We ran GGA-PBEsol on orthorhombic S2 Se3 Zn5 in Imm2 (+1.2% strain applied along the [010] axis) (remark: without LO-TO splitting) and found that its highest phonon wavenumber at q = 0 (without LO–TO splitting) is 322 1/cm.

When cubic Mg6 N1 Si2 in Fm3̄m is calculated with DFT-LDA (remark: doubtful: it includes the strain energy of another functional's geometry), the formation enthalpy is -0.32 eV per atom.

When monoclinic In1 Pd1 Sr1 in C2/m is calculated with r²SCAN, the formation enthalpy is -0.68 eV per atom.

When trigonal Al3 P1 Sb2 in P3m1 is calculated with B1WC, the calculated band-gap energy is 0.86 eV.

When trigonal Ga1 Y2 Zn6 in P3̄m1 is calculated with GGA-PBEsol, the formation enthalpy is -0.35 eV per atom.

When orthorhombic As1 P1 Si1 Sr1 in I2₁2₁2₁ is calculated with r²SCAN, the crystallographic density D_x is 3.797 g/cm^3, the average distance from each atom to its closest neighbor is 2.489 angstrom, the a-axis lattice constant is 6.933 angstrom, the cell length b is 7.003 angstrom, the unit cell dimension c is 7.985 angstrom and the average distance from As to its 2 nearest neighbors is 2.341 angstrom.

When monoclinic At2 Ba1 Ca1 H2 O2 in Cm is calculated with r²SCAN, the formation enthalpy is -2.02 eV per atom.

When RbBa2TaO5 in Immm (+1.6% biaxial strain in the (010) plane) is calculated with G0W0+BSE, the lowest direct exciton binding energy is 0.753 eV, the spectral position of the lowest-energy bright exciton is 4.475 eV and the refractive index n at 589 nm with electron-hole interaction is 2.076.

We ran GAM on monoclinic Al2 As1 P1 in P2₁/m and found that its B_0 is 65 GPa.

We ran MN15-L on MgCd3Te4 in Pmm2 and found that its calculated band-gap energy is 1.50 eV.

We ran GFN1-xTB (tight binding) on In3Al2P3As2 in R3m (at 6 GPa) and found that its atomic volume is 22.7 Å3/atom.

When rhombohedral Au1 Sc1 Te2 in R3m is calculated with MACE-MPA-0 (machine-learned potential), the lowest zone-center optical phonon frequency (negative if imaginary) is 43.52 1/cm.

When Mg3GeS4 in I-42m is calculated with r²SCAN, the atomic volume is 24.0 Å3/atom.

When Rb2LiIrBr6 in P-3m1 is calculated with DFT-LDA, the calculated band-gap energy is 1.42 eV.

We ran r²SCAN on Cd2InPN4 in Pmn21 (remark: doubtful) and found that its static ε_r is 11.8.

We ran PET-OMat-S (machine-learned potential) on cubic Cu1 Mg1 Ni1 Zn1 in F4̄3m and found that its lowest zone-center optical phonon frequency (negative if imaginary) is 126.9 1/cm.

When hexagonal Mo3 Ta4 in P6/mmm is calculated with DFT-LDA, the formation enthalpy is 0.01 eV per atom.

We ran GGA-PBEsol on orthorhombic Hg3 Se1 Te3 Zn1 in Pmm2 ((001) biaxial strain, ε = +2.4%) and found that its lowest zone-center optical phonon frequency (negative if imaginary) is 21.86 1/cm.

We ran BEEF-vdW on monoclinic Ca4 S6 Sc1 Y1 in C2/m and found that its atomic volume is 22.0 Å3/atom.

When BaHgO2 in P63/mmc is calculated with r²SCAN (remark: without LO-TO splitting), the highest phonon wavenumber at q = 0 (without LO–TO splitting) is 705 1/cm.

When trigonal C3 Nb4 Ti2 in P3̄m1 is calculated with HSE, the formation enthalpy is -0.68 eV per atom.

When cubic Cu4 In1 Li1 in F4̄3m is calculated with HSE, the B_0 is 85 GPa.

We ran EAM (force field) on orthorhombic Pt2 Ta1 in Immm (pressurized to 12 GPa) (remark: without LO-TO splitting) and found that its highest phonon wavenumber at q = 0 (without LO–TO splitting) is 155 1/cm.

When rhombohedral B1 Nb2 in R3m is calculated with SCAN, the calculated band-gap energy is 0.00 eV.